Simulation summary

1. non-crystalline In–Ga–Zn oxide with [In]:[Ga]:[Zn] = 3:2:1, O atom (neighbours Ga at 1.84 Å (which has 4 O), Zn at 1.91 Å (4 O), Zn at 1.92 Å (5 O)), quenched sample no. 4, free of defects, convolved with a 1 eV broadening function, energies calibrated on the observed peak of ZnO: r²SCAN with half a core hole (remark: such values missed their lab check; a learned potential made the glass) onset of the O K-edge absorption (where the cross-section reaches 0.25 Mb) 532.35 eV, centroid of the O K-edge absorption (over 528 to 548 eV) 538.99 eV, peak energy of the O K-edge absorption (1st of 3 peaks) 535.2 eV, peak energy of the O K-edge absorption (2nd of 3 peaks) 537.8 eV, peak energy of the O K-edge absorption (3rd of 3 peaks) 542.7 eV
2. amorphous Ta36Ti54N10, melt-quenched, atoms at rest: LDA + Kubo-Greenwood on PBEsol geometries (remark: the same calculation in r2SCAN missed its lab check on glasses; a learned potential made the glass) residual resistivity 141 μΩ cm
3. amorphous Ga-Zn oxide (Ga:Zn = 5:1), Ga atom (bonded to 5 O; to 4 O without the defect; 3.93 Å from the defect) at an O vacancy (charge +2; the missing O was bonded to 3 Ga; nearest metals Ga at 1.8 Å, Ga at 1.9 Å, Ga at 2.6 Å, Ga at 3.2 Å and Ga at 3.3 Å): LAK on r²SCAN geometries (remark: such values missed their lab check; a learned potential made the glass; includes a lasting rearrangement of the glass) quadrupole coupling C_Q of ⁷¹Ga 25.5 MHz
4. orthorhombic NiSi (space group Pnma), interstitial H paired with Pt substituting for Ni, MnP prototype, 96-site supercell, pair distance 2.16 Å, no common host neighbour, H coordinated by 2 Ni: PBEsol on rescaled r²SCAN geometries (remark: not checked against measurements) binding energy (positive if they attract) -0.168 eV